Calculated properties

[transition-state theory on optB88-vdW//r²SCAN+rVV10] a-Si₃N₄ with an areal density of 4.3 per nm² for NH₂ and 4.3 per nm² for NH, reaction CH3O3S* + H* → MeSO3H at a full inhibitor layer of methanesulfonic acid (bound by MeSO3H + NH2* → CH3SO3* + NH3; 3.4 per nm²), lateral cell area: 1.16 nm² (remark: r2SCAN+rVV10 missed its lab check on layers' densities and losses; a lower path may exist; its edge-sharing tetrahedra may be unusually reactive; one patch of a glass that a learned potential made; the slab has a lower form): forward Arrhenius activation energy at 250 °C = 3.02 eV, log10 of the forward rate constant in s⁻¹ at 250 °C = -15.5, common logarithm of the rate coefficient for the reverse process (per second) at 250 °C = 12.1
[scalar-relativistic r²SCAN] an isolated pair of neutral Ga and Kr atoms, lowest electronic state found, spin-unrestricted: number of unpaired electrons (nα − nβ) at r = 0.6 Å = 3, number of unpaired electrons (nα − nβ) at r = 0.7 Å = 1, number of unpaired electrons (nα − nβ) at r = 0.8 Å = 1, number of unpaired electrons (nα − nβ) at r = 0.9 Å = 1, number of unpaired electrons (nα − nβ) at r = 1 Å = 1, number of unpaired electrons (nα − nβ) at r = 1.1 Å = 1
[r²SCAN+rVV10] otherwise clean Si(001)-2×1, with one Sn atom as the first atom's partner in its dimer, reaction H* + H* → H2(g) (recombinative desorption) at neighbouring atoms of two dimers in one row (Si-H and Si-H), 2.36 nm² cell (remark: not checked against measurements): E_rxn to fully separated products = 1.89 eV, reaction energy ΔE before by-product desorption, products adsorbed = 1.81 eV, product desorption energy = 0.07 eV
[r²SCAN] W [Im-3m], freestanding 1.12-nm-thick (110)-oriented thin film, 5-layer slab: relaxed interlayer spacing d_1,2 (layers numbered from the top) = 2.160 angstrom, relaxed interlayer spacing d_2,3 (layers numbered from the top) = 2.249 angstrom, relaxed interlayer spacing d_3,4 (layers numbered from the top) = 2.249 angstrom